Calculated properties

* K₂NiO₁₀P₂W in P4₁2₁2, No. 92: r2SCAN+U average Bader charge of K 0.89 e, average Bader charge of Ni 1.44 e, average Bader charge of W 3.21 e, average Bader charge of P 3.88 e, average Bader charge of O -1.42 e